{"compound": "pyrochlore Hg2Ni2SF6", "method": "r²SCAN", "magnetic moment [Bohr magnetons per atom]": 0.00}
{"compound": "ordered Hf0.5Zr0.5O", "space_group": "P-6", "method": "r²SCAN", "compression modulus [GPa]": 220}
{"compound": "Hf2SnO6", "space_group": "P2_1/c", "method": "r²SCAN", "ΔE_f [eV per atom]": -3.10}
{"compound": "Ga4SiAs2S", "space_group": "I-42m", "method": "HSE06+D3", "calculated minimum direct band gap [eV]": 2.01, "mass per unit volume [g/cc]": 4.72, "decomposition energy ΔE_d (compound minus competing phases) [meV per atom]": 39}